Simulation summary

Calculations on Y3RhIr2In2Sn in Amm2 with r2SCAN yield a λ at the reflectance dip of 610 nm and a reflectance at the local minimum of the reflection spectrum of 42 %. Calculations on Ta2Ni3Si in R-3m with r2SCAN yield a modulus of the nickel nuclear quadrupole coupling e²Qq/h of 7.25 MHz, a position of the highest-frequency peak in the nickel NQR spectrum of 3.65 MHz, a V_zz(Si) of -0.45 ×10²¹ V/m² and an asymmetry parameter of the electric field gradient at Si of 0.00. Calculations on BaICl in Pnma with r2SCAN+rVV10 shifted to the HSE06 gap yield a direct absorption onset at α = 1 μm⁻¹ of 5.28 eV, a calculated blueshift of the absorption onset from the bandgap of 0.64 eV, a direct absorption onset at α = 10 μm⁻¹ of 5.86 eV, a direct absorption coefficient at 589 nm of 0.00 per μm and an ideal solar conversion efficiency of a 0.5 micron thick PV cell without phonon-assisted absorption of 0.0 %. With r2SCAN, we obtain for Au2SnSb in Pmmm an energy width ΔE of the hyperbolic window of 0.00 eV and an interband ε_2 averaged over 800–2500 nm of 31.